Simulation summary

Calculations on cubic Cu₄Br₃Cl (P-43m) (ion: Cu, by: vacancy) with the learned potential PET-MAD (on structures that it relaxed and DFT didn't) yield a vacancy-mediated Cu migration barrier (MLIP) of 0.07 eV and an Em(V_Cu) for 3D percolation (MLIP) of 0.07 eV.
With the learned potential PET-MAD (on structures that it relaxed and DFT didn't), we obtain for monoclinic Cu₄Hg₂Cd₅S₉ (C2) (ion: Cu, by: vacancy) a vacancy-mediated Cu migration barrier (MLIP) of 0.19 eV.